First-principles data

Formula; Symmetry; Case; Method; Remark; Fermi velocity averaged over the Fermi surface [×10⁵ m/s]
ZrPdSi; No. 62; DFT-r2SCAN optimised structure, b0 < a0 < c0; hybrid DFT (HSE06); its Fermi surface is small, so slight doping could change this greatly; 4.20